Computed values

Calculations on an In atom (bonded to 4 O at 2.15 to 2.28 Å; 1.9 Å from the defect's centre; 4.1 Å into the amorphous InGaZn4O7 from the interface) at an O vacancy (charge 0; 5.5 Å into the amorphous InGaZn4O7 from the interface) in a stack of a-HfO2-coated a-InGaZn4O7 with HSE06 ΔSCF (remark: atoms' shifts narrowly missed their lab check; one small model of the interface) yield a core-level In 3d binding-energy shift (relative to the same atom without the defect) of -0.13 eV.

Calculations on the gas-phase reaction Rh[MeC(NMe)2](CO)2 + NH2 → Rh(CH3NC(CH2)NCH3)(CO)2 + NH3 (Me-amd: N,N'-dimethylacetamidinate) with r²SCAN-D4//ωB97X-D3(BJ) (remark: the same calculation in ωB97M-V missed its lab check on transition metals' reaction enthalpies) yield a reaction enthalpy at 298 K of -52.4 kJ/mol.

Calculations on the gas-phase ion-pair formation e⁻ + BH2(NMe2) → BH2⁻ + NMe2⁺ (rearranged) + e⁻ with B2GP-PLYP-D3(BJ)//ωB97X-D3(BJ) (remark: not checked against measurements; a ground state's spin is unsure) yield a thermochemical threshold energy at 0 K of 11.19 eV.

Calculations on Be substituting for vanadium in vanadium(III) nitride (VN) in P-6m2 (chemical potentials bounded by the elemental phases or spontaneous vacancy formation, competing compounds not considered) with DFT-r2SCAN (remark: not checked against measurements; a structure wasn't relaxed in its final electronic state) yield a solution energy (V-rich, Be from bulk Be) of 3.57 eV and a solution energy (N-rich, Be from bulk Be) of 0.86 eV.

With binary-encounter-Bethe (BEB) theory on G0W0 levels//ωB97X-D3(BJ), we obtain for gaseous SbHMe2 (name: hydridodimethylantimony) (remark: not checked against measurements) a total electron-impact ionization cross section at 10 eV of 0.296 Å², a total electron-impact ionization cross section at 12 eV of 1.05 Å², a total electron-impact ionization cross section at 15 eV of 2.59 Å², a total electron-impact ionization cross section at 20 eV of 5.57 Å², a total electron-impact ionization cross section at 30 eV of 9.36 Å² and a total electron-impact ionization cross section at 50 eV of 11.8 Å².

With ωB97M-V//ωB97X-D3(BJ), we obtain for the gas-phase dissociation Co(acac)(C2H4)⁻ → Co(C2H4) + acac⁻ (acac: acetylacetonato) (remark: not checked against measurements; a ground state's spin is unsure; spin-contaminated) a dissociation energy at 0 K of 2.18 eV.

With PBEsol on HSE06 geometries, we obtain for the complex formed by In substituting for Ga and Li substituting for Ga in wurtzite gallium mononitride in P6_3mc (charge 0, spin 1, about C1 symmetry, nucleus: Ga with 4 N at 1.93 to 1.95 Å, 3.32 Å from the atom with the most spin) a quadrupole coupling eQVzz/h of ⁶⁹Ga of 10.1 MHz and a net spin on the atom (in its Voronoi cell) of 0.000 electrons.

Calculations on an O atom (bonded to 4 In; 2.61 Å from the defect) at an O vacancy (charge +2; the missing O was bonded to 3 In; nearest metals In at 2.3 Å, In at 2.5 Å, In at 2.8 Å, In at 3.2 Å and In at 3.2 Å) in amorphous oxide of In and Zn in the atomic ratio 5:1 with DFT-r2SCAN (remark: not checked against measurements; a learned potential made the glass; without the cell's charged background, about 0.2 eV higher per unit of positive charge; with the core hole its sign may differ) yield an initial-state O 1s binding-energy shift (relative to its element's mean in the defect-free film) of 0.34 eV and an initial-state O 1s binding-energy shift (relative to the same atom without the defect) of 0.27 eV.

With DFT-r2SCAN, we obtain for Ca substituting for La in rhombohedral lanthanum aluminum oxide in R-3c (charge -1, atom: Al with 6 O at 1.89 to 1.92 Å, 3.3 Å from the defect) a Bader charge of Al (ground state) of 2.52 e and a change in the Bader charge of Al (from the perfect crystal) of 0.00 e.

Calculations on an O vacancy in rutile (titanium(IV) oxide) (charge 0, spin 1, about C1 symmetry, nucleus: O with 3 Ti at 1.88 to 1.98 Å, 8.35 Å from the atom with the most spin) with DFT-HSE06 yield a principal ¹⁷O hyperfine value (smallest in size) of 0.13 MHz, a principal ¹⁷O hyperfine value (middle in size) of 4.49 MHz, a principal ¹⁷O hyperfine value (largest in size) of 5.59 MHz and a core-polarization part of the isotropic ¹⁷O hyperfine coupling of -0.64 MHz.

With rev-vdW-DF2//r²SCAN+rVV10, we obtain for the reaction Zr(OiPr)4* → Zr vacancy + Zr(OiPr)4(g) at a top Zr atom (originally bonded to 6 F; already out on the surface, 6.4 Å from its lattice site) on fluorinated monoclinic ZrO2(-111), with 18.0 F per nm² (in a rebuilt form of the surface, 1.33 nm² cell) (remark: not checked against measurements; includes a rearrangement of the surface; the surface has many rebuilt forms, and lower ones may exist; the surface is metastable, as it has a lower form) a desorption energy of the etch product of 3.38 eV.

Calculations on the etch step (*GeH)(*Si)2Si(OH) + H2O(g) → (*GeH)(*Si)Si(OH)2 + *SiH (H2O breaking the Si-Si back bond) on H-terminated Si0.5Ge0.5(100)-(2×1) with one H per dimer atom (Si site with initial bond lengths Si–O 1.66 Å, Si–Si 2.35 and 2.36 Å, Si–Ge 2.47 Å, cleavage of the 2.36 Å bond, 1.22 nm² surface cell) with HSE06-D3(BJ)//r²SCAN+rVV10 with a ωB97M-V cluster correction (remark: r2SCAN+rVV10 missed its lab check on barriers; one random arrangement of the alloy) yield an activation barrier (from the adsorbed state) of 1.61 eV, a transition-state energy (relative to the separated reactants) of 1.15 eV and a reverse barrier of 1.67 eV.